Simulation summary

DFT-PBEsol gives RbTiPO5 in Pna21 (at 10 GPa) (remark: without LO-TO splitting) an ω_max(Γ) of 1151 cm^-1.
DFT-PBEsol predicts that cubic TiCoRuNb in F-43m (remark: not the ground state; without LO-TO splitting) has an ω_max(Γ) of 243 cm^-1.
hybrid DFT (HSE06) gives tetragonal Ga4Mn2Sc in I4/mmm (remark: doubtful; without LO-TO splitting) an ω_max(Γ) of 287 cm^-1.
DFT-PBEsol gives tetragonal PtFe2W in I-4m2 (remark: without LO-TO splitting) an ω_max(Γ) of 255 cm^-1.
PET-OMat-S (machine-learned potential) predicts that Sr2RuPt3Si4 in P-4m2 (remark: without LO-TO splitting) has an ω_max(Γ) of 366 cm^-1.
DFT (r2SCAN) predicts that tetragonal Pd5VAs in P4/mmm (remark: without LO-TO splitting) has an ω_max(Γ) of 239 cm^-1.
MACE-MPA-0 (machine-learned potential) predicts that Ir4AuSn5 in P4/mmm (remark: without LO-TO splitting) has an ω_max(Γ) of 180 cm^-1.
rVV10 gives CH7In3O in P-1 (remark: without LO-TO splitting) an ω_max(Γ) of 2063 cm^-1.
PET-MAD-S 1.6 (machine-learned potential) predicts that In2SiSTe2 in P3m1 (remark: without LO-TO splitting) has an ω_max(Γ) of 271 cm^-1.
DFT-PBEsol predicts that tetragonal Cd3Au4La in P4/mmm (remark: without LO-TO splitting) has an ω_max(Γ) of 193 cm^-1.
PET-MAD-S 1.6 (machine-learned potential) gives monoclinic ordered KIn0.5Ga0.5Sb in Cm (remark: without LO-TO splitting) an ω_max(Γ) of 190 cm^-1.
PET-MAD-S 1.6+D3(BJ) (machine-learned potential) gives triclinic C6H4F4Br2P2 in P-1 (remark: without LO-TO splitting) an ω_max(Γ) of 3151 cm^-1.